Computed values

compound & symmetry & case & functional & remark & result \\
\hline
monoclinic indium aluminum phosphide (In₂AlP₃) & C2/m & +2.25% (001) biaxial strain, out-of-plane dimension fixed & HSE06 hybrid DFT & - & near-Fermi-level density of states (DOS, window half-width ≈ 0.2 eV) 0.255 states/eV per atom \\
orthorhombic Sc₆TeSe & Amm2 & - & GGA-PBEsol & - & near-Fermi-level density of states (DOS, window half-width ≈ 0.2 eV) 1.131 states/eV per atom \\
ZnAl5 & Cmmm & - & HSE06 hybrid DFT & - & near-Fermi-level density of states (DOS, window half-width ≈ 0.2 eV) 0.269 states/eV per atom \\
SrCuPb & P63/mmc & on the lattice of SrCuGe & MS0 & - & near-Fermi-level density of states (DOS, window half-width ≈ 0.2 eV) 0.555 states/eV per atom \\
monoclinic Ba₂Cu₂PBiO & Cm & - & DFT-LDA & - & near-Fermi-level density of states (DOS, window half-width ≈ 0.2 eV) 0.624 states/eV per atom \\
orthorhombic rhodium lead arsenide (Rh₂PbAs) & Pmc2₁ & - & HSE12 & - & near-Fermi-level density of states (DOS, window half-width ≈ 0.2 eV) 0.152 states/eV per atom \\
orthorhombic Mo-Ru compound MoRu₅ & Cmmm & - & r2SCAN meta-GGA & - & near-Fermi-level density of states (DOS, window half-width ≈ 0.2 eV) 1.059 states/eV per atom; Hill-averaged shear modulus G_H 165.4 GPa; Young's modulus (Voigt–Reuss–Hill average) 423.6 GPa; ν_VRH 0.280; aggregate compressional wave velocity V_P 6.723 km/s; polycrystalline transverse sound velocity 3.714 km/s \\
trigonal tantalum tungsten molybdenum nitride (Ta₂WMoN₄) & P3m1 & under an applied pressure of 2 GPa & r2SCAN-L & - & near-Fermi-level density of states (DOS, window half-width ≈ 0.2 eV) 0.311 states/eV per atom \\
Hf3Zr3PtSb2 & P-62m & - & r2SCAN meta-GGA & - & near-Fermi-level density of states (DOS, window half-width ≈ 0.2 eV) 0.562 states/eV per atom \\
monoclinic Ta-Ir compound Ta₉Ir & C2/m & under uniaxial strain of +1% in the [010] direction & N12 & - & near-Fermi-level density of states (DOS, window half-width ≈ 0.2 eV) 0.910 states/eV per atom \\
cubic Mg-Sn compound Mg₇Sn & Fm3̄m & +2% (001) biaxial strain & SOGGA11 & - & near-Fermi-level density of states (DOS, window half-width ≈ 0.2 eV) 0.424 states/eV per atom; strain energy per atom 3.226 meV per atom; average in-plane stress (σ_xx + σ_yy)/2 (tensile > 0) 0.911 GPa \\
tetragonal silver molybdenum telluride (Ag₄MoTe₄) & I4̄2m & - & GGA-PBEsol & - & near-Fermi-level density of states (DOS, window half-width ≈ 0.2 eV) 0.416 states/eV per atom; spin polarization around the Fermi energy 94.74 %; maximum spin magnetic moment on a single atom 1.589 μB \\
tetragonal indium copper bismuth antimonide (In₂Cu₂BiSb) & P4̄m2 & under an applied pressure of 1 GPa & r2SCAN meta-GGA & doubtful: the k-mesh, or the interpolation on it, may be too coarse & near-Fermi-level density of states (DOS, window half-width ≈ 0.2 eV) 0.463 states/eV per atom \\
tetragonal Ru-Ni-Al compound Ru₂NiAl₃ & P4/mmm & under uniaxial strain of +1.6% in the [001] direction & GGA-PBEsol & - & near-Fermi-level density of states (DOS, window half-width ≈ 0.2 eV) 0.553 states/eV per atom; strain energy per atom 2.290 meV per atom; uniaxial tensile stress (negative in compression) 3.925 GPa \\
NbRuFeIn & F-43m & +1.5% biaxial strain in the (001) plane & BEEF-vdW & - & near-Fermi-level density of states (DOS, window half-width ≈ 0.2 eV) 0.263 states/eV per atom; mean magnitude of the group velocity on the Fermi surface 1.789 10⁵ m/s; strain energy per atom 6.614 meV per atom; average in-plane stress (σ_xx + σ_yy)/2 (tensile > 0) 4.690 GPa \\
tetragonal Nb-W-Al compound NbW₆Al & P4/mmm & - & TM & - & near-Fermi-level density of states (DOS, window half-width ≈ 0.2 eV) 0.737 states/eV per atom \\